Computed values

orthorhombic tungsten ditelluride (Pmn2<sub>1</sub>) by r2SCAN+D3(BJ) => volume 26.1 Å³ per atom
Nb (Im-3m), (311) surface, 5.0 Å film by PW91 => density of states within about 0.2 eV of the Fermi level 1.306 states/eV per atom
monoclinic Cd<sub>2</sub>Zn<sub>2</sub>SSe<sub>3</sub> (Pm) by DFT-r2SCAN => lattice constant a 6.789 Å, lattice constant b 4.114 Å, lattice constant c 7.130 Å
rhombohedral MgZnSi<sub>2</sub>O<sub>6</sub> (R3), neutral F interstitial defect (F<sub>i</sub>), 40-atom supercell, referenced to the pure elements by SevenNet-l3i5 (machine-learned potential) => formation energy 1.72 eV